DFT results

| crystal | symmetry | method | remark | result |
|---|---|---|---|---|
| Na₃P₃O₆N₃H₃·H₂O | C2, No. 5 | r2SCAN meta-GGA | signs depend on the cell's orientation | piezoelectric constant d34 4.5 pC/N; piezoelectric constant d36 1.0 pC/N |
| Sc₂P₃N₇ | P4̄2₁m, No. 113 | r2SCAN meta-GGA | - | nearest-neighbour P–N distance 1.58 Å; nearest-neighbour Sc–N distance 2.25 Å |